First-principles data

According to LDA, TiF (space group R-3m) (at 3 GPa) has a density of states within about 0.2 eV of the Fermi level of 0.327 states/eV per atom and a mean Fermi velocity of 1.699 10⁵ m/s.

According to HSE06, AuAg2 (space group I4/mmm, No. 139) (on the lattice of Pd2Au) has a calculated band gap of 0.00 eV.

At the vdW-DF-C09 level, K4H2O2BrCl (space group Pm, No. 6) (remark: doubtful) shows a hole mass (harmonic mean over directions) of 2.801 m_e.

According to r2SCANh, ZnCdSeTe (space group I2_12_12_1, No. 24) has a calculated smallest direct gap of 1.666 eV.